DFT results

- Ba2InSb2 in Cmc2_1: r²SCAN+rVV10 volume-normalized absorption cross section of a small nanosphere in water (400–700 nm) 10 μm²/μm³, volume-normalized absorption cross section of a small nanosphere in water (700–1350 nm) 4.7 μm²/μm³
- SrAg6P2 in P4/mmm: r2SCAN volume-normalized absorption cross section of a small nanosphere in water (400–700 nm) 21 μm²/μm³, volume-normalized absorption cross section of a small nanosphere in water (700–1350 nm) 8.8 μm²/μm³
- Y2NiRh in P2_1/m: r2SCAN volume-normalized absorption cross section of a small nanosphere in water (400–700 nm) 15 μm²/μm³, volume-normalized absorption cross section of a small nanosphere in water (700–1350 nm) 4.3 μm²/μm³
- ordered Hf0.5Ti0.5N in P4/mmm: r2SCAN volume-normalized absorption cross section of a small nanosphere in water (400–700 nm) 53 μm²/μm³, volume-normalized absorption cross section of a small nanosphere in water (700–1350 nm) 1.7 μm²/μm³
- Zn5Ga4Al2 in C2/m: r2SCAN volume-normalized absorption cross section of a small nanosphere in water (400–700 nm) 4.7 μm²/μm³, volume-normalized absorption cross section of a small nanosphere in water (700–1350 nm) 1.4 μm²/μm³
- Sr3LaPt8 in R3m: r2SCAN volume-normalized absorption cross section of a small nanosphere in water (400–700 nm) 18 μm²/μm³, volume-normalized absorption cross section of a small nanosphere in water (700–1350 nm) 4.8 μm²/μm³
- B19 WIr in Pmma: r2SCAN volume-normalized absorption cross section of a small nanosphere in water (400–700 nm) 7.2 μm²/μm³, volume-normalized absorption cross section of a small nanosphere in water (700–1350 nm) 5.9 μm²/μm³
- Mo4GaGeC2 in P-6m2: r2SCAN volume-normalized absorption cross section of a small nanosphere in water (400–700 nm) 14 μm²/μm³, volume-normalized absorption cross section of a small nanosphere in water (700–1350 nm) 4.5 μm²/μm³